DFT results

Rb$_2$La$_2$ZnTe$_5$ in Cmcm was studied in r2SCAN+rVV10, where its formation energy per atom equals -1.5 eV/atom. Na$_4$ZnO$_3$ in P-1 was studied in DFT-r2SCAN, where its formation energy per atom equals -1.5 eV/atom. Within DFT-r2SCAN, Ce$_3$Fe$_2$Al$_{13}$ in P-4m2 is found to have a formation energy per atom of -0.2 eV/atom. Within DFT-PBE, CsCr2NS2 in Pmm2 is found to have a formation energy per atom of -0.7 eV/atom. Within r2SCAN+rVV10, Cd$_2$AsCl in P-4m2 is found to have a formation energy per atom of -0.6 eV/atom. Within DFT-r2SCAN, LiRa$_2$IO$_6$ in Fm-3m is found to have a formation energy per atom of -1.9 eV/atom. Within DFT-r2SCAN, Cs4PdSn4 in P3 is found to have a formation energy per atom of -0.2 eV/atom. Within r2SCAN+rVV10, SrSe$_{11}$O$_{23}$ in P1 is found to have a formation energy per atom of -0.9 eV/atom. NdMnReO$_6$ in P312 was studied in r2SCAN+U, where its formation energy per atom equals -2.4 eV/atom. Within DFT-r2SCAN, CaNiO$_3$ in P6$_3$22 is found to have a formation energy per atom of -1.9 eV/atom. GdIr$_4$B$_5$ in P-4 was studied in DFT-r2SCAN, where its formation energy per atom equals -0.4 eV/atom. Na$_5$Co$_2$F$_{12}$ in P1 was studied in r2SCAN+U, where its formation energy per atom equals -2.5 eV/atom. Within DFT-r2SCAN, Ta$_4$AlB$_4$ in Immm (NM calculation) is found to have a formation energy per atom of -0.7 eV/atom. Within DFT-r2SCAN, Mn$_3$Fe$_4$Co in P4/nmm is found to have a formation energy per atom of 0.0 eV/atom. Within DFT-r2SCAN, Na2SnGe in P1 is found to have a formation energy per atom of -0.2 eV/atom. Within DFT-r2SCAN, EuGaSn in P63/mmc is found to have a formation energy per atom of -0.7 eV/atom. Within DFT-HSE06, TlCrS$_2$ in R-3m is found to have a formation energy per atom of -0.8 eV/atom. ZnMnI$_4$ in P-42c was studied in r2SCAN+U+rVV10, where its formation energy per atom equals -0.7 eV/atom. Within optB86b-vdW, Pa in R-3m is found to have a formation energy per atom of 0.0 eV/atom. Within r2SCAN+rVV10, K$_5$AgP$_2$ in R-3m is found to have a formation energy per atom of -0.4 eV/atom. Within r2SCAN+rVV10, SrScF5 in P4/nmm is found to have a formation energy per atom of -4.2 eV/atom. Within DFT-r2SCAN, NiSiP$_4$ in P2$_1$2$_1$2 (NM calculation) is found to have a formation energy per atom of -0.3 eV/atom. Within DFT-PBE, Sc$_2$CoNiGa$_2$ in Pmc2$_1$ is found to have a formation energy per atom of -0.6 eV/atom. Within DFT-r2SCAN, WMo$_2$Co$_3$P$_3$ in Amm2 is found to have a formation energy per atom of -0.5 eV/atom. Within DFT-r2SCAN, CuCr$_2$O$_4$(SO$_4$)$_2$ in P2$_1$/c is found to have a formation energy per atom of -1.5 eV/atom. Within DFT-r2SCAN, Mg$_3$Fe$_9$Cr$_4$O$_{24}$ in P1 is found to have a formation energy per atom of -2.0 eV/atom. Within DFT-r2SCAN, LiTl$_3$Sb$_4$O$_{12}$ in P3 is found to have a formation energy per atom of -1.5 eV/atom. CrRh$_2$Te$_4$ in C2/m was studied in DFT-PBE, where its formation energy per atom equals -0.3 eV/atom. Within r2SCAN+U, iron oxyfluoride in Pbca is found to have a formation energy per atom of -2.1 eV/atom. Within DFT-r2SCAN, NbRhIr in Pnma (NM calculation) is found to have a formation energy per atom of -0.6 eV/atom. Within r2SCAN+rVV10, BaCd$_2$As$_2$ in I4/mmm (NM calculation) is found to have a formation energy per atom of -0.7 eV/atom. Within r2SCAN+rVV10, YBiTeS$_2$ in R3m is found to have a formation energy per atom of -1.3 eV/atom.